{"formula": "YRh2Bi2", "sg": "Pmmn", "case": "(010) surface, 4.7 Å film", "xc": "PBEsol", "work function [eV]": 3.56}
{"formula": "Al4NiCo2 (11-20) surface", "sg": "R3m", "case": "film 5.4 angstroms in thickness", "xc": "PBEsol", "work function [eV]": 4.30}
{"formula": "Ga3ZnCa (100) surface", "sg": "I-4m2", "case": "film 6.2 angstroms in thickness", "xc": "LDA", "work function [eV]": 4.09}
{"formula": "Mo2Sb3 (100) surface", "sg": "C2/m", "case": "film 5.9 angstroms in thickness", "xc": "r2SCAN", "work function [eV]": 5.03}
{"formula": "CuWTa2 (110) surface", "sg": "P4/mmm", "case": "film 6.9 angstroms in thickness", "xc": "PBEsol", "work function [eV]": 4.82}
{"formula": "Al8Nb3 (100) surface", "sg": "C2/m", "case": "film 13.8 angstroms in thickness", "xc": "vdW-DF2", "work function [eV]": 3.84}
{"formula": "Ni2LaMgSi2 (11-20) surface", "sg": "P-3m1", "case": "film 6.1 angstroms in thickness", "xc": "r2SCAN", "work function [eV]": 3.90}
{"formula": "NiSrGe3 (100) surface", "sg": "I4mm", "case": "film 8.7 angstroms in thickness", "xc": "r2SCAN+rVV10", "work function [eV]": 3.93}